Simulation summary

Calculations on the aluminum-tellurium pair (Al_{Si}–Te_{Si}) in diamond cubic elemental silicon in Fd-3m, cubic (net magnetization 0 μB (q = +1), 1 μB (q = 0)) with HISS (remark: depends on the cell's size; such values missed their lab check) yield a FWHM at 0 K of the luminescence from hole capture by a centre of charge 0 of 0.06 eV.

Calculations on the nitrogen-vacancy pair (N_{C}–V_{C}) in 4H-carborundum in P6_3mc, hexagonal (hexagonal and quasi-cubic C sites, net spin 0 μB at charge +1 and 1 μB at charge 0, metastable configuration at charge +1) with HISS (remark: such values missed their lab check) yield a 0 K emission peak width (FWHM) for capture of a CBM electron by the +1 charge state of 0.41 eV and a FWHM at 0 K of the luminescence from hole capture by a centre of charge 0 of 0.41 eV.